compound	space group	functional	calculated least direct gap by G0W0 with spin-orbit coupling [eV]	calculated excess of the least direct gap over the band gap by G0W0 with spin-orbit coupling [eV]
Ga2Ca3Ge4O14	P321, #150	G₀W₀@r2SCAN (with r2SCAN's spin-orbit coupling added)	5.71	0.19
GaSO4F	C2/c, #15	G₀W₀@r2SCAN (with r2SCAN's spin-orbit coupling added)	8.41	0.00
Ga2ScAu2AgO6	C2/m, #12	G₀W₀@r2SCAN (with r2SCAN's spin-orbit coupling added)	2.18	0.00
HgNa4Te2	P4/mmm, #123	G₀W₀@r2SCAN (with r2SCAN's spin-orbit coupling added)	1.80	0.00
α-GeSe	Pnma	G₀W₀@r2SCAN (with r2SCAN's spin-orbit coupling added)	0.45	0.00
In2BeO4	Pnma, #62	G₀W₀@r2SCAN (with r2SCAN's spin-orbit coupling added)	4.11	0.00
Pb8LiK7O12	R3, #146	G₀W₀@r2SCAN (with r2SCAN's spin-orbit coupling added)	2.56	0.02
Zn3LaAs3	P6_3/mmc, #194	G₀W₀@r2SCAN (with r2SCAN's spin-orbit coupling added)	1.10	0.57
NaBC	P-6m2	G₀W₀@r2SCAN	1.98	0.83
BAsO3	R3, #146	G₀W₀@r2SCAN (with r2SCAN's spin-orbit coupling added)	7.47	0.73
K4YBi3S8	R-3m	G₀W₀@r2SCAN (with r2SCAN's spin-orbit coupling added)	2.14	0.15
LiNH2	P-421m	G₀W₀@r2SCAN	6.57	0.00